| formula | space group | system | method | remark | result |
|---|---|---|---|---|---|
| HfTaSe2Te2 | Pm | bromine-for-selenium substitution (next to 2 Hf and 1 Ta), 1 in 8 | PBE+D3(BJ) | - | electronic density of states near the Fermi level (within about 0.4 eV) 0.416 states/eV per atom |
| Pb2MgSeTe2 | I4mm | - | PBE | - | cell volume per atom 31 A^3/atom |
| TiAu4 | C2/m | - | PBE | doubtful | electronic density of states near the Fermi level (within about 0.4 eV) 0.523 states/eV per atom |
| LiLaTi2O6 | Pmm2 | hafnium-for-titanium substitution, 1 in 8 | r2SCAN | doubtful | substitutional energy -0.7 eV |